rev-vdW-DF2 predicts that the reaction Ru(EtCp)2* → Ru(EtCp)* + (EtCp)* on Ru(0001) precovered with 7.5 CO per nm² (cell cross-section 1.59 nm^2) (remark: DFT didn't follow the whole path) has a Ru-C distance in the transition state (breaking bond) of 2.28 Å, a magnitude of the transition state's imaginary frequency (rigid slab) of 74 cm-1, a net Bader charge on the adsorbate in the transition state of 0.41 e and a zero-point correction to the forward barrier of -0.06 eV.